Computed values

Compound, Space group, Case, Functional, Remark, Result, measured
tetragonal NaScSn2O6, I-42m, -, MACE-MPA-0 (machine-learned potential), -, volume 12.5 Å³/atom, -
cubic WAu, Pm-3m, -, LDA+SOC, doubtful: it includes the strain energy of another functional's geometry, energy of formation 0.73 eV/atom, -
Ag5CuSn2, Pm, -, DFT-LDA, -, energy of formation -0.01 eV/atom, -
nickeline (NiAs), P63/mmc, -, TPSS, -, calculated band gap 0.00 eV, "band gap 0 eV (niccolite, metallic, no gap)"
tetragonal BaTiO3, P4mm, -, r²SCAN, doubtful, lowest optical phonon at the zone centre (negative if imaginary) -127.7 cm⁻¹, -
HfZr2N3, P-3m1, -, GGA-PBE, -, density of states within about 0.2 eV of the Fermi level 0.318 states/eV per atom, -
monoclinic BaGa2As2, P2_1/c, pressurized to 3 GPa, GGA-PBE, "doubtful: the k-points may have missed a band edge, or a crossing of bands", calculated band gap 1.23 eV, -
rock salt zirconium nitride, Fm-3m, pressurized to 10 GPa, PW91+SOC, -, density of states within about 0.2 eV of the Fermi level 0.329 states/eV per atom; mean Fermi velocity 10.22 10⁵ m/s, -
orthorhombic TiTaAl4, Amm2, -, revTPSS, doubtful: it includes the strain energy of another functional's geometry, energy of formation -0.34 eV/atom, -
HfZrSi4N6, P3m1, -, rSCAN, -, calculated band gap 0.00 eV, -
Ni3AuInBi, P3m1, -, GGA-PBE, -, density of states within about 0.2 eV of the Fermi level 0.430 states/eV per atom, -
tetragonal PbAl2HfO6, P4/mmm, pressurized to 4 GPa, HSE06@PBE, -, calculated band gap 3.47 eV, -
rhombohedral La2PbSnO6, R-3, uniaxially strained by +2.4% along [11-20], MACE-MPA-0 (machine-learned potential), -, volume 16.8 Å³/atom, -
cubic AgGaC, F-43m, -, GGA-PBEsol, -, energy of formation 1.09 eV/atom, -
tetragonal BaSn2PAs, P4mm, -, GGA-PBEsol, doubtful, density of states within about 0.2 eV of the Fermi level 0.426 states/eV per atom, -
hexagonal TaMo3S8, P-6m2, "(0001) biaxial strain, ε = -1.5%", GFN1-xTB (tight binding), doubtful: it relaxed to a cell whose proportions differ from the given one's by over 8%, volume 17.2 Å³/atom, -